First-principles data

According to r2SCAN+rVV10 with HSE06 band edges, the point defect Teᵢ in ZnCd₃Te₄ (I4̄2m) (at the allowed chemical potentials that minimize its formation energy) has an energy of defect formation with the Fermi level at the gap centre of 1.78 eV.
At the r2SCAN meta-GGA level, the NiPrGe₂ (010) surface (Cmcm) (outermost layer Ge, subsurface Pr) shows an outward shift δz of outer Ge atoms with respect to mid-slab of -0.15 Å.
At the HSE06 hybrid DFT level, Cu on Ga's site next to Zn on Ga's site in zinc-blende GaAs (F-43m) shows a (−1/0) defect level above the top of the valence band of 0.15 eV, a (−1/0) defect level below the bottom of the conduction band of 1.20 eV, a (−2/−1) defect level above the top of the valence band of 0.36 eV, a (−2/−1) defect level below the bottom of the conduction band of 0.99 eV, a (−3/−2) defect level above the top of the valence band of 0.87 eV and a (−3/−2) defect level below the bottom of the conduction band of 0.47 eV.
At the HSE06 hybrid DFT level, the tantalum pentoxide (110) surface (Pbam) (outermost layer O, subsurface O and Ta, from the bulk band edges) shows an E_vac − E_CBM of 3.8 eV. As measured, Ta2O5 (phase not stated) has an electron affinity of 3.2 eV.